Calculated properties

monoclinic ZrO2 (space group P21/c), Nb on Zr's site next to a vacancy of O, charge -2, spin 1/2, on the O site with 4 Zr at a mean 2.21 Å, about C1 symmetry
functional: HSE06
total niobium spin population: 0.89 electrons
total oxygen spin population: 0.18 electrons
total zirconium spin population: -0.07 electrons

rutile tin dioxide (space group No. 136), Sn-site Nb paired with the Sn vacancy, charge state -2, total spin 1/2, approximate point group C1
functional: PBEsol on HSE06 geometries
total niobium spin population: 0.00 electrons
total oxygen spin population: 1.02 electrons
total tin spin population: -0.02 electrons